Interstitial Hf (Hf_{i}) in m-hafnium(IV) oxide (net spin 0 μB at charge 0 and 1 μB at charge -1) was studied in HISS (remark: a lower electronic state was found; such values missed their lab check), where its E_opt (vertical), electron photoionization to the conduction band from charge -1 equals 1.41 eV.